According to r2SCAN+rVV10, the P21/c monoclinic phase of HfO2 with Sc dopants on 6.25% of cation sites and P co-dopants on 6.25% (unstressed, disorder represented by a single Hf28Sc2P2O64 quasirandom cell) (remark: not checked against measurements) has a relative energy with respect to the ferroelectric Pca2_1 phase of -57.9 meV per formula unit.
According to r²SCAN, monoclinic (P21/c) Hf0.75Zr0.25O2 with Ti on 3.12% of the cation sites (stress-free, one quasi-random Hf23Zr8TiO64 cell) (remark: not checked against measurements) has a relative energy with respect to the ferroelectric Pca2_1 phase of -60.3 meV per formula unit.
At the HSE06 on r2SCAN+rVV10 geometries level, antipolar Hf0.5Zr0.5O2 (Pbca, No. 61) with 3.12% C occupancy of the anion positions and 3.12% of the O positions unoccupied to compensate (unstressed, disorder represented by a single Hf16Zr16C2O60 quasirandom cell) (remark: not checked against measurements) shows a relative energy with respect to the ferroelectric Pca2_1 phase of -4.1 meV per formula unit.
At the LDA level, Hf0.5Zr0.5O2 + 6.25 at.% Tb (cation basis), orthorhombic Pbca, antipolar, with 1.56% of O sites empty to balance the dopant charge (unstressed, disorder represented by a single Hf15Zr15Tb2O63 quasirandom cell) (remark: not checked against measurements) shows a relative energy with respect to the ferroelectric Pca2_1 phase of -11.7 meV per formula unit.
At the HSE06 on r2SCAN+rVV10 geometries level, m-Hf0.5Zr0.5O2 (space group P21/c) with substitutional La at 6.25% and Gd at 6.25% of cation sites plus charge-compensating vacancies at 3.12% of O sites (unstressed, disorder represented by a single Hf14Zr14La2Gd2O62 quasirandom cell) (remark: not checked against measurements) shows a relative energy with respect to the ferroelectric Pca2_1 phase of -23.6 meV per formula unit.
According to HSE06 on r2SCAN+rVV10 geometries, Al-doped m-ZrO2 (P21/c, 12.5% cation substitution, charge-compensating vacancies at 3.12% of O sites, dopants sequentially filling neighboring cation planes normal to the polar-phase b axis) (σ = 0, Zr28Al4O62 supercell) (remark: not checked against measurements; the polar phase is strongly distorted; the monoclinic phase is strongly distorted) has a relative energy with respect to the ferroelectric Pca2_1 phase of -64.4 meV per formula unit.
According to HSE06 on r2SCAN+rVV10 geometries, antipolar orthorhombic Pbca ZrO2 with cation fractions of 3.12% magnesium and 6.25% niobium (unstressed, disorder represented by a single Zr29Nb2MgO64 quasirandom cell) (remark: not checked against measurements) has a relative energy with respect to the ferroelectric Pca2_1 phase of -5.8 meV per formula unit.
At the r2SCAN+rVV10 level, t-Hf0.25Zr0.75O2:Y (P42/nmc) with 12.5% Y on the cation sublattice and 3.12% charge-compensating V_O on the O sublattice (unstressed, disorder represented by a single Zr21Hf7Y4O62 quasirandom cell) (remark: this method missed its lab check; a more distorted form of the stress-free polar phase is lower) shows a relative energy with respect to the ferroelectric Pca2_1 phase of -46.9 meV per formula unit.
According to r2SCAN+rVV10, the tetragonal polymorph of ZrO2 (P42/nmc) with 6.25% of its cation sites taken by La and 3.12% by Mo (unstressed, disorder represented by a single Zr29La2MoO64 quasirandom cell) (remark: this method missed its lab check) has a relative energy with respect to the ferroelectric Pca2_1 phase of -7.6 meV per formula unit.
At the r2SCAN+rVV10 level, antipolar orthorhombic (Pbca) Hf0.5Zr0.5O2 where Sr occupies 3.12% of the cation sites and the O sublattice has 1.56% compensating and 1.56% uncompensated vacancies (unstressed, disorder represented by a single Zr16Hf15SrO62 quasirandom cell) (remark: not checked against measurements) shows a relative energy with respect to the ferroelectric Pca2_1 phase of -19.3 meV per formula unit.
At the r²SCAN level, monoclinic P21/c HfO2 with 6.25% cation-site Li doping and 4.69% of O sites vacant for charge compensation (unstressed, disorder represented by a single Hf30Li2O61 quasirandom cell) (remark: not checked against measurements) shows a relative energy with respect to the ferroelectric Pca2_1 phase of -55.2 meV per formula unit.
At the HSE06 on r2SCAN+rVV10 geometries level, monoclinic (P21/c) Hf0.25Zr0.75O2 with Si on 6.25% of the cation sites (stress-free, one quasi-random Zr23Hf7Si2O64 cell) (remark: not checked against measurements; a more distorted form of the stress-free polar phase is lower) shows a relative energy with respect to the ferroelectric Pca2_1 phase of -65.1 meV per formula unit.